DFT results

| Crystal | Space group | System | Theory | Result | expt. |
|---|---|---|---|---|---|
| ordered Sr₀.₂Ca₀.₈O | C2/m | - | r²SCAN | elastic shear modulus 75 GPa; E 184 GPa | - |
| Cu₂ZnAl₃PS₅ | P4̄ | - | HSEsol | enthalpy of formation -0.95 eV atom⁻¹ | - |
| La₅ON₄ | I4/m | - | GGA-PBEsol | elastic shear modulus 70 GPa; E 180 GPa | - |
| Mo3NiGe4 | R3 | - | GGA-PBEsol | cell volume per atom 14.6 Å³ per atom | - |
| Sc2ZrMoN4 | P2/c | - | r²SCAN | decomposition energy (negative if stable) 34 meV per atom; density of states at the Fermi level 0.18 per eV per atom | - |
| Na2BaMg(PO4)2 | P-3 | - | HSE | calculated smallest direct band-gap energy Eg,dir 7.37 eV | - |
| rhombohedral Bi | - | - | r2SCAN+rVV10 | elastic shear modulus 17 GPa; E 44 GPa | shear modulus 12 GPa (cast), Young's modulus 32 GPa (rhombohedral) |
| ThGeO₄ | I4₁/amd | (100) surface | r²SCAN | VBM depth below vacuum 7.29 eV | - |
| Ag₂ZnSnS₄ | Pm | - | HSE | calculated smallest direct band-gap energy Eg,dir 1.43 eV; calculated Eg (with SOC) 0.96 eV | - |
| Mn₄Se₃Br₂ | P3̄m1 | - | HSE | calculated electronic band gap 1.22 eV | - |
| Rb4Sr4BiV3O16 | P1 | - | r²SCAN | cell volume per atom 16.6 Å³ per atom | - |
| Pt₂FeAl | P4/mmm | - | r²SCAN | calculated electronic band gap 0.00 eV | - |
| EuAg₇Cd₄InSn₃Te₁₂S₄ | P1 | - | r2SCANh | enthalpy of formation -0.42 eV atom⁻¹ | - |
| LuCuSe₂ | P3m1 | - | r²SCAN | cell volume per atom 22.3 Å³ per atom | - |
| Ba3Ag2Sc2O5Te2 | I4/mmm | - | r²SCAN | enthalpy of formation -2.55 eV atom⁻¹ | - |
| Ba2TeSe5 | Pmmn | - | r²SCAN | cell volume per atom 29.8 Å³ per atom | - |